Simulation summary

Mg5Bi2Te2 (space group P42/nmc), (001) surface
functional: r²SCAN+rVV10
ionization energy: 6.00 eV

La4CrHfRu2O12 (space group P21/c), (010) facet
functional: r2SCAN meta-GGA
ionization energy: 3.81 eV

YInS2 (space group P63/mmc), (0001) surface
functional: r²SCAN+rVV10
ionization energy: 4.89 eV

CuMg4O5 (copper magnesium oxide) (space group P-1), (110) facet
functional: r²SCAN+U
ionization energy: 5.15 eV